Simulation summary

| compound | space group | case | method | remark | result |
|---|---|---|---|---|---|
| B4 ZnO | - | defect pair of a Zn-site vacancy and Mg substituting for Zn (VZn–MgZn), charge -1, spin 1/2, about Cs symmetry, nucleus: Zn with 4 O at 1.93 to 2.00 Å, 2.0 Å from the atom with the most spin, mean of 2 alike | PBEsol on HSE06 geometries | the isotropic part lacks core polarization | isotropic hyperfine coupling constant of ⁶⁷Zn -12.6 MHz; b(⁶⁷Zn) (hyperfine convention A∥ = a + 2b) -1.71 MHz |
| wurtzite AlN | #186 | B substituting for Al (BAl), neutral defects, 1 × 10²⁰ cm⁻³, directionally averaged | PBEsol (partly with r2SCAN force constants) + T-matrix and Boltzmann transport | the same calculation in r2SCAN missed its lab check | lattice thermal conductivity (T = 300 K, boundary mean free path Λb = 20 nm) 30.5 W/m-K; lattice thermal conductivity (T = 300 K, boundary mean free path Λb = 100 nm) 73.3 W/m-K; lattice thermal conductivity (T = 300 K, boundary mean free path Λb = 1000 nm) 150 W/m-K |
| the aqueous conversion of [CuF2(OH)(H2O)]⁻ (square planar, doublet) to [CuF2(OH)]⁻ (T-shaped, doublet) | - | balanced by liquid water | LC-ωPBE-D3(BJ)/SMD//B3LYP-D4 with no outer waters | not checked against measurements | standard Gibbs energy change at 25 °C 9.9 kJ mol⁻¹ |
| Mo-site-doped 2H-MoS2 (P63/mmc) with an atomic ratio V/(Mo + V) of 4.17% (7.7×10²⁰ cm⁻³) | - | bulk layered structure, periodically repeated neutral impurities, r2SCAN+rVV10 lattice of the pure host, spin-orbit coupling not included | r2SCAN on r2SCAN+rVV10 geometries | not checked against measurements | EV(doped) − EV(undoped) with the host cores aligned 0.086 eV; spectral weight PKm(k) of the valence band edge state 97 %; V character of the VBM 5.5 %; conduction-band shift ΔEc relative to the undoped crystal, aligned at the host cores 0.040 eV; band-unfolding weight of the CBM state 98 %; vanadium character of the conduction band edge 0.9 % |
| amorphous In-Ga-Zn oxide (In:Ga:Zn = 1:3:6) | - | O atom (neighbours Ga at 1.84 Å (which has 3 O), Ga at 1.93 Å (5 O), In at 2.14 Å (5 O); 5.65 Å from the defect) at an O vacancy holding one H (charge 0; as H on metal; the missing O was bonded to 1 Ga and 3 Zn; nearest metals Ga at 1.8 Å, Zn at 2.0 Å, Zn at 2.0 Å, Zn at 2.6 Å and In at 3.3 Å) | HSE06 on r2SCAN geometries | not checked against measurements; a learned potential made the glass; this form is never the stable one in HSE06 | isotropic ¹⁷O hyperfine constant a_iso -52.3 MHz; principal ¹⁷O hyperfine coupling constant of smallest magnitude -36.0 MHz; intermediate-magnitude principal component of the oxygen-17 hyperfine interaction -36.8 MHz; principal ¹⁷O hyperfine coupling constant of largest magnitude -84.1 MHz |
| amorphous indium gallium zinc oxide with an atomic ratio of In:Ga:Zn = 2:1:2 | - | O atom (bonded to 1 In, 1 Ga and 1 Zn; 2.43 Å from the defect) at an O vacancy (charge 0; the missing O was bonded to 1 In and 2 Ga; nearest metals Ga at 1.6 Å, Ga at 1.6 Å, In at 2.7 Å, Ga at 3.2 Å and Zn at 3.3 Å) | DFT (r2SCAN) | not checked against measurements; a learned potential made the glass; with the core hole its sign may differ | ΔEB(O 1s, initial state) with respect to the pristine-film O average 0.00 eV; defect-induced initial-state shift in the O 1s binding energy of the same atom 0.10 eV |
| zinc-blende Ge0.5Si0.5 | - | P substituting for Ge (PGe), ordered host, defect in charge state +1, excluding free-carrier scattering | HSE06 (partly with r2SCAN force constants) + T-matrix and Boltzmann transport | the same calculation in r2SCAN missed its lab check on dopants that give free carriers; the real, disordered material conducts heat much less well | lattice thermal conductivity at 300 K for a defect concentration of 1 × 10¹⁷ cm⁻³ 133 W/m-K; phonon heat conductivity for 1 × 10¹⁸ defects per cubic centimetre at 300 K 132 W/m-K; phonon thermal conductivity at 300 K and a defect density of 1 × 10¹⁹ cm⁻³ 126 W/m-K; κ_latt(300 K) at a defect concentration of 1×10²⁰ cm⁻³ 93.4 W/m-K; phononic thermal conductivity at 300 K with 1 × 10²¹ defects per cubic centimetre 42.5 W/m-K |
| non-crystalline InGaZnO4 | - | O atom (bonded to 2 Ga and 1 Zn; 3.50 Å from the defect) at an O vacancy holding one H (charge +1; as H on metal; the missing O was bonded to 1 In and 3 Zn; nearest metals Zn at 1.8 Å, Zn at 2.0 Å, In at 2.2 Å, Zn at 2.6 Å and Ga at 3.3 Å) | DFT (r2SCAN) | not checked against measurements; a learned potential made the glass; without the cell's charged background, about 0.2 eV higher per unit of positive charge; with the core hole its sign may differ | ΔEB(O 1s, initial state) with respect to the pristine-film O average 0.05 eV; defect-induced initial-state shift in the O 1s binding energy of the same atom 0.01 eV |